First-principles data

## HfMnCoRh [F-43m]
MACE-MPA-0 (machine-learned potential) results
volume per atom: 14.9 A^3/atom